At the r2SCAN level, Au4Sn5Bi [Immm, No. 71] shows a mean Bader charge on gold atoms of -0.88 e, a mean Bader charge on tin atoms of 0.62 e and a mean Bader charge on bismuth atoms of 0.40 e.
According to r2SCAN, Ti8C4O3N [R-3m, No. 166] has a mean Bader charge on titanium atoms of 1.77 e, a mean Bader charge on carbon atoms of -2.00 e, a mean Bader charge on oxygen atoms of -1.45 e and a mean Bader charge on nitrogen atoms of -1.81 e.
According to r2SCAN, AgTiMoO6 [P1] has a mean Bader charge on silver atoms of 1.16 e, a mean Bader charge on titanium atoms of 2.29 e, a mean Bader charge on molybdenum atoms of 2.82 e and a mean Bader charge on oxygen atoms of -1.05 e.
According to r2SCAN, Ti3TaPd [C2/m, No. 12] has a mean Bader charge on titanium atoms of 0.70 e, a mean Bader charge on tantalum atoms of -0.51 e and a mean Bader charge on palladium atoms of -1.58 e.
At the r2SCAN level, Na3Sc2PuS6 [C2/m, No. 12] shows a mean Bader charge on sodium atoms of 0.86 e, a mean Bader charge on scandium atoms of 1.89 e, a mean Bader charge on plutonium atoms of 1.82 e and a mean Bader charge on sulfur atoms of -1.36 e.
At the r²SCAN+rVV10 level, BaMgPd [Cmcm, No. 63] shows a mean Bader charge on barium atoms of 1.02 e, a mean Bader charge on magnesium atoms of 1.42 e and a mean Bader charge on palladium atoms of -2.44 e.
According to r2SCAN, Ni2CuAuZn4 [R-3m, No. 166] has a mean Bader charge on nickel atoms of -0.18 e, a mean Bader charge on copper atoms of -0.15 e, a mean Bader charge on gold atoms of -0.80 e and a mean Bader charge on zinc atoms of 0.33 e.
According to r2SCAN, ScZrFe2Ge2C [Cm, No. 8] has a mean Bader charge on scandium atoms of 1.61 e, a mean Bader charge on zirconium atoms of 1.69 e, a mean Bader charge on iron atoms of 0.24 e, a mean Bader charge on germanium atoms of -1.03 e and a mean Bader charge on carbon atoms of -1.72 e.